DFT results

- LaAuSi [I-4m2]: HSE density of states within about 0.2 eV of the Fermi level 0.454 states/eV per atom
- Zr4CuGa [I422]: HSE density of states within about 0.2 eV of the Fermi level 0.678 states/eV per atom
- Rh-Cu compound RhCu2 [#12]: MS1 density of states within about 0.2 eV of the Fermi level 1.150 states/eV per atom
- Zn-Ir-Ga compound ZnIr2Ga [#225], on the lattice of ZnCo2Ga: HSE density of states within about 0.2 eV of the Fermi level 0.145 states/eV per atom
- Ti-Mo compound Ti3Mo2 [#166], +1% biaxial strain in the (0001) plane: r²SCAN density of states within about 0.2 eV of the Fermi level 1.184 states/eV per atom, energy relative to the unstrained cell 2.929 meV/atom, mean in-plane stress, positive in tension 2.900 GPa
- MoB3 [R-3m]: r²SCAN density of states within about 0.2 eV of the Fermi level 0.117 states/eV per atom
- FeNiP [P-62m], +1.8% shear strain between [11-20] and [0001]: r2SCAN+rVV10 density of states within about 0.2 eV of the Fermi level 0.620 states/eV per atom, spin polarisation near the Fermi level -38.22 %, largest spin moment on one atom 2.325 μB, energy relative to the unstrained cell 0.988 meV/atom, shear stress 1.654 GPa
- CrGe (chromium germanide) [#198]: r²SCAN density of states within about 0.2 eV of the Fermi level 0.536 states/eV per atom, spin polarisation near the Fermi level -36.64 %, largest spin moment on one atom 2.033 μB
- Rh-Ru compound RhRu3 [#194]: HSE (remark: doubtful) density of states within about 0.2 eV of the Fermi level 0.632 states/eV per atom
- Ti-Ir-Pt-Al compound Ti3Ir2PtAl3 [#189]: WC density of states within about 0.2 eV of the Fermi level 0.383 states/eV per atom
- Sn2S3Te [Pm], on the lattice of W2S3Te: rev-vdW-DF2 density of states within about 0.2 eV of the Fermi level 0.419 states/eV per atom
- Co-Cu-Ti compound CoCuTi2 [#44]: HSE12s (remark: doubtful: it relaxed to a cell whose proportions differ from the given one's by over 8%) density of states within about 0.2 eV of the Fermi level 0.316 states/eV per atom, mean Fermi velocity 2.142 10⁵ m/s
- La-Rh-Ga compound La2RhGa [#123]: rSCAN density of states within about 0.2 eV of the Fermi level 0.767 states/eV per atom, mean Fermi velocity 4.174 10⁵ m/s
- Co-Sn compound CoSn2 [#225], +1% biaxial strain in the (001) plane: WC density of states within about 0.2 eV of the Fermi level 0.581 states/eV per atom, mean Fermi velocity 5.575 10⁵ m/s, energy relative to the unstrained cell 2.309 meV/atom, mean in-plane stress, positive in tension 1.887 GPa
- AlGaNAs [#160], +1.2% shear strain between [0001] and [11-20]: r²SCAN density of states within about 0.2 eV of the Fermi level 0.100 states/eV per atom, Drude plasma energy (mean over directions) 1.809 eV, resistivity times mean free path, ρλ (mean over directions) 69.74 10⁻¹⁶ Ω m², energy relative to the unstrained cell 0.356 meV/atom, shear stress 0.590 GPa
- CuAlTe2 (copper aluminum telluride) [#160], +1.5% uniaxial strain along [1-100]: GGA-PBEsol density of states within about 0.2 eV of the Fermi level 0.098 states/eV per atom, energy relative to the unstrained cell 0.987 meV/atom, uniaxial stress, positive in tension 0.808 GPa
- Sc-Ti-Co-Al compound ScTiCo4Al2 [#123]: r2SCAN+rVV10 density of states within about 0.2 eV of the Fermi level 0.410 states/eV per atom, spin polarisation near the Fermi level 94.55 %, largest spin moment on one atom 0.522 μB
- NbNi2Si2 (niobium nickel silicide) [#139], on the lattice of ZrNi2Si2: HSEsol density of states within about 0.2 eV of the Fermi level 0.324 states/eV per atom
- Ti-Co-Ga compound TiCo4Ga [#216]: PBEsol+SOC density of states within about 0.2 eV of the Fermi level 1.374 states/eV per atom, largest spin moment on one atom 0.953 μB, largest orbital moment on one atom, in size 0.061 μB
- PdPtSi2 (palladium platinum silicide) [#26], on the lattice of CoPtSi2: r²SCAN density of states within about 0.2 eV of the Fermi level 0.240 states/eV per atom
- Y-Zr-Au compound YZr2Au [#99]: HSE density of states within about 0.2 eV of the Fermi level 0.653 states/eV per atom, mean Fermi velocity 3.548 10⁵ m/s
- Si2Ge3C [#8]: r²SCAN density of states within about 0.2 eV of the Fermi level 0.061 states/eV per atom
- Ca-Pd compound Ca3Pd2 [#71]: MS0 density of states within about 0.2 eV of the Fermi level 0.457 states/eV per atom
- TiNb3B4 (titanium niobium boride) [#8]: HISS density of states within about 0.2 eV of the Fermi level 0.180 states/eV per atom